Simulation summary

Cr2 O4 Si1 in Fddd, evaluated at temperature T = 600 K by r²SCAN+U -> frequency below which phonons contribute 50% of κ_L 91 1/cm, frequency below which phonons contribute 90% of κ_L 224 1/cm
Be1 Mg1 S2 in I-42d, evaluated at temperature T = 300 K by DFT (r2SCAN) -> frequency below which phonons contribute 50% of κ_L 86 1/cm, frequency below which phonons contribute 90% of κ_L 223 1/cm
MgIn2TiO6 in R3, at 600 K by DFT (r2SCAN) -> frequency below which phonons contribute 50% of κ_L 66 1/cm, frequency below which phonons contribute 90% of κ_L 125 1/cm
Bi1 La3 O3 in C2/m, evaluated at temperature T = 300 K by DFT (r2SCAN) -> frequency below which phonons contribute 50% of κ_L 38 1/cm, frequency below which phonons contribute 90% of κ_L 119 1/cm